Simulation summary

Compound  Space group  System  Theory  Result
Nd₂Tb₄O₈(O₂)  P2₁/c, #14  -  r2SCAN meta-GGA  density 7.46 g/cm³; energy above competing phases 36 meV/atom
FeBeSi  P4/nmm  -  r2SCAN meta-GGA  formation energy -0.11 eV/atom
(001) Li₂Pd₂H surface  Cmce, #64  -  DFT (PBEsol)  work function 4.15 eV
CdAlSbSe  Pmn2₁, #31  light: sun, lifetime: 1, gap: HSE06, bands: semilocal  a photovoltaic cell's simulation (drift-diffusion, with HSE06's gap and AMSET on r2SCAN's bands)  cell efficiency in sunlight 16.1 %; open-circuit voltage in sunlight 0.73 V; short-circuit current per watt in sunlight 291 mA/W; fill factor in sunlight 76 %